DFT results

## 2H β-CuCNS, -1.5% strain applied along the [11-20] axis
mBEEF results
remark: doubtful
me*: 0.87 m0

## Hf3Ti3CoSeS (P-6, hexagonal)
r2SCAN+rVV10 results
atomic volume: 16.2 A^3/atom

## SmAg2Zn (R-3m)
MACE-MPA-0 (machine-learned potential) results
remark: doubtful: it relaxed to a cell whose proportions differ from the given one's by over 8%
Debye temperature ΘD from the average sound velocity: 196.3 K

## Ba3ZrTi2O9 (Pmm2, orthorhombic), (010)-plane biaxial strain: +3%, cell clamped out of plane
r2SCAN results
me*: 0.87 m0